DFT results

rock-salt SrS, [111] axis strained uniaxially by +1.2% | PET-OMAD-S (machine-learned potential) | mean lattice thermal conductivity at 300 K 10.03 W/(m K) | lattice thermal conductivity across the c axis at 300 K 10.06 W/(m K) | lattice thermal conductivity along the c axis at 300 K 9.968 W/(m K) | mean lattice thermal conductivity at 300 K with a single isotope of each element 10.09 W/(m K)